Computed values

ordered W0.5Mo0.5Se0.5S1.5 (P3m1)
functional: MACE-MPA-0+D3(BJ) (machine-learned potential)
volume: 18.4 Å³ per atom

KTlTiF6 (P3m1)
functional: SevenNet-0 (machine-learned potential)
volume: 16.7 Å³ per atom